DFT results

r²SCAN run on (11-20) hexagonal BaSrO2 surface in #187, 5.5 Å thick film finished: electron affinity χ = 1.06 eV
PBEsol run on (100) tetragonal TiRhPtAu surface in #119, 9.9 Å thick film finished: work function = 4.68 eV
r2SCAN+D3(BJ)-ATM run on monoclinic GeSiN2O in #7, substitutional S on the N site (site 1 of 4), substitution level 1/16 finished: net spin magnetisation per cell = 1 Bohr magnetons, maximum site-projected spin moment = 0.182 Bohr magnetons
r²SCAN run on (101) tetragonal Zr2Sn surface in #140, 4.4 Å thick film finished: specific surface energy = 1.51 J m-2
r2SCAN+rVV10 run on rhombohedral KVS2O8 in #148, substitutional F on the O site (4-fold site), substitution level 1/32 finished: net spin magnetisation per cell = 9 Bohr magnetons, maximum site-projected spin moment = 1.909 Bohr magnetons
PBEsol run on (010) monoclinic Sr2Ga2Ge surface in #12, 6.3 Å thick film finished: DOS within ~0.2 eV of E_F = 0.552 states/eV per atom
r²SCAN run on hexagonal HfNi6Si4 in #187, neutral Ni on the Si site (9-fold site), 33-atom supercell, elemental reference states finished: energy of formation = 3.02 eV
r²SCAN run on FeCr2Se4 in C2/m, (110) surface, 6.8 Å film (remark: doubtful: it includes the strain energy of another functional's geometry) finished: specific surface energy = 0.68 J m-2
r²SCAN run on triclinic Ba2Ga2Al2Se5S3 in #1 finished: bulk modulus = 31 GPa
PET-MAD-S 1.6+D3(BJ) (machine-learned potential) run on (100) orthorhombic Ba2CdAsBi surface in #36, 4.7 Å thick film finished: specific surface energy = 0.67 J m-2
PBEsol run on tetragonal EuZn11 in #141, substitutional Ni on the Zn site (site 1 of 3), substitution level 1/22 finished: energy of substitution = -0.01 eV
PET-OMat-S (machine-learned potential) run on trigonal Sc3PtZn3Si2 in #157, neutral Xe interstitial, 27-atom supercell, elemental reference states finished: energy of formation = 8.65 eV
HISS run on Ti2NbC in C2/m, (010) surface, 10.6 Å film finished: calculated band gap E_g = 0.00 eV
rVV10 run on monoclinic MgCd2Cl6 in #12 finished: formation energy = -1.55 eV/atom
r²SCAN run on Hf2CN in I41/amd finished: lattice parameter a = 4.577 angstrom, unit cell dimension c = 9.203 angstrom, calculated density = 13.20 g/cc, average nearest-neighbor distance = 2.275 angstrom, smallest interatomic separation = 2.271 angstrom
PBEsol+DMFT run on Pt2Pd2Sn, (100) film, about 9 Å thick ({100} on the underlying tetragonal axes) finished: calculated band gap E_g = 0.00 eV
LDA run on (100) tetragonal MgSO4 surface in #82, 5.2 Å thick film finished: electron affinity χ = 2.83 eV
LDA run on stannite Cu2HgGeS4 in #121, substitutional Te on the Ge site, substitution level 1/4 finished: calculated largest energy gap near the Fermi level = 0.338 eV, calculated E_LUMO − E_HOMO = 0.338 eV [measured: undoped Cu2HgGeS4 (high-temperature orthorhombic, Pmn21): band gap = 1.6 eV]
PBEsol run on Rh2Co3 in I4/mmm finished: elastic stiffness coefficient c13 = 197.3 GPa, elastic stiffness coefficient c33 = 323.6 GPa, elastic stiffness coefficient c44 = 177.6 GPa, maximum site-projected spin moment = 1.711 Bohr magnetons, Hill-averaged Poisson ratio = 0.278, longitudinal sound velocity v_l (polycrystalline) = 6.235 km s⁻¹
r²SCAN run on (110) tetragonal Ba3Mg2 surface in #123, 6.0 Å thick film finished: DOS within ~0.2 eV of E_F = 1.331 states/eV per atom
PBEsol+DMFT run on Ti2Sn in P63/mmc finished: largest paramagnetic-state d-shell local moment at long times = 0.216 Bohr magnetons, largest instantaneous d-shell moment m_inst = 1.696 Bohr magnetons, mass enhancement m*/m = 1.266
PBEsol run on Cs4Tl4Te4SeS in P-1 finished: volume per atom = 41.2 Å³/atom
r²SCAN run on (100) tetragonal Ca2Au2Zn surface in #127, 11.0 Å thick film finished: specific surface energy = 0.78 J m-2
PBEsol run on trigonal Ta2C in #162 finished: DOS within ~0.2 eV of E_F = 0.359 states/eV per atom